Gallium on the germanium site (Ga$_\text{Ge}$) in hexagonal Ge1 Si2 (space group P6$_3$/mmc) (1 out of 12) was studied in rev-vdW-DF2 (remark: doubtful: it includes the strain energy of another functional's geometry), where its energy of substitution equals 0.09 eV.
Within mBEEF, mercury on the copper site (Hg$_\text{Cu}$) in tetragonal ordered CuIn$_{0.5}$Ga$_{0.5}$S$_2$ (space group I$\bar{4}$2m) (1 out of 8) (remark: doubtful: it includes the strain energy of another functional's geometry) is found to have an energy of substitution of 1.83 eV.
Zinc on the silicon site (Zn$_\text{Si}$) (8-fold site) in tetragonal Ca1 Ni4 Si6 (space group I$\bar{4}$2m) (1 out of 18) was studied in r2SCAN, where its energy of substitution equals -0.37 eV.
Lithium on the silicon site (Li$_\text{Si}$) in beta-Lu$_2$Si$_2$O$_7$ (1 out of 6) was studied in MACE-MPA-0 (machine-learned potential), where its energy of substitution equals 9.94 eV.
Within PET-OMat-S (machine-learned potential), copper on the gold site (Cu$_\text{Au}$) (3-fold site) in monoclinic Al2 Au4 Sr3 (space group C2/m) (1 out of 12) is found to have an energy of substitution of 1.27 eV.
Titanium on the aluminum site (Ti$_\text{Al}$) (next to 8 Al and 3 Mn) in rhombohedral Mn$_5$Al$_8$ (1 out of 16) was studied in GAM (remark: doubtful: it includes the strain energy of another functional's geometry), where its energy of substitution equals -0.26 eV.
Hydrogen on the fluorine site (H$_\text{F}$) (site 2 of 3) in triclinic Au1 F6 Sb1 (space group P$\bar{1}$) (1 out of 24) was studied in PBEsol, where its energy of substitution equals 1.93 eV.
Carbon on the arsenic site (C$_\text{As}$) in orthorhombic Al3 As2 Ga3 Sb4 (space group Pmm2) (1 out of 8) was studied in HSE06 (remark: doubtful: it includes the strain energy of another functional's geometry), where its energy of substitution equals 3.05 eV.
F substituting for N (site 1 of 3) in Zr6N5 (space group C2/m) (1 in 15) was studied in r2SCAN, where its energy of substitution equals 0.56 eV.
Tantalum on the indium site (Ta$_\text{In}$) in zinc-blende InP (1 out of 16) was studied in r2SCAN, where its energy of substitution equals 1.42 eV.
Nickel on the germanium site (Ni$_\text{Ge}$) in hexagonal Ge1 Mn2 (space group P6$_3$/mmc) (1 out of 12) was studied in r2SCAN, where its energy of substitution equals 0.22 eV.
Tellurium on the sulfur site (Te$_\text{S}$) in monoclinic ordered CuBS$_{0.5}$Se$_{1.5}$ (space group C2) (1 out of 4) was studied in r2SCAN, where its energy of substitution equals 1.51 eV.
Rb substituting for Sr in double perovskite Sr2AlTaO6 (space group Fm-3m) (1 in 8) was studied in HSE06 (remark: doubtful: it includes the strain energy of another functional's geometry), where its energy of substitution equals 6.09 eV.
Indium on the silver site (In$_\text{Ag}$) in orthorhombic Ag2 Hg1 Se4 Sn1 (space group Pmn2$_1$) (1 out of 8) was studied in HSE06 (remark: doubtful: it includes the strain energy of another functional's geometry), where its energy of substitution equals 0.45 eV.
Cr substituting for Nb (12-fold site) in Nb5As4 (space group I4/m) (1 in 15) was studied in MACE-MPA-0 (machine-learned potential), where its energy of substitution equals 1.17 eV.
Within LDA, a substitutional sodium impurity (Na$_\text{Si}$) in cubic Si (space group Ia$\bar{3}$) (1 out of 64) (remark: doubtful: it includes the strain energy of another functional's geometry) is found to have an energy of substitution of 1.81 eV.
Within HSE06, arsenic on the selenium site (As$_\text{Se}$) in orthorhombic Cs1 Hg2 In1 Se4 (space group I222) (1 out of 16) is found to have an energy of substitution of 1.73 eV.
Vanadium on the iridium site in rutile IrO$_2$ (1 out of 8) was studied in LDA (remark: doubtful: it includes the strain energy of another functional's geometry), where its energy of substitution equals -4.71 eV.
As substituting for Ge in Mg2Co2Ge (space group C2/m) (1 in 6) was studied in PET-OMat-S (machine-learned potential), where its energy of substitution equals -0.08 eV.
Titanium on the germanium site (Ti$_\text{Ge}$) in cristobalite-type GeO$_2$ (space group P4$_1$2$_1$2) (1 out of 8) was studied in vdW-DF-C09 (remark: doubtful: it includes the strain energy of another functional's geometry), where its energy of substitution equals -4.68 eV.
Iron on the aluminum site (Fe$_\text{Al}$) (next to 2 As and 2 P) in triclinic ordered In$_{0.75}$Al$_{0.25}$P$_{0.625}$As$_{0.375}$ (space group P1) (1 out of 4) was studied in r2SCAN+rVV10 (remark: doubtful: it includes the strain energy of another functional's geometry), where its energy of substitution equals 1.99 eV.
Within r2SCAN, iridium on the tantalum site (Ir$_\text{Ta}$) in M'-type GdTaO$_4$ (1 out of 4) (remark: doubtful: it includes the strain energy of another functional's geometry) is found to have an energy of substitution of 9.56 eV.
Within optB88-vdW, Zn substituting for Ga (site 4 of 5) in InGa5PAs5 (space group Pm) (1 in 10) (remark: doubtful: it includes the strain energy of another functional's geometry) is found to have an energy of substitution of 0.61 eV.
Within HSE06, sulfur on the oxygen site (S$_\text{O}$) in cubic antiperovskite Sr$_3$SnO (1 out of 7) is found to have an energy of substitution of 2.09 eV.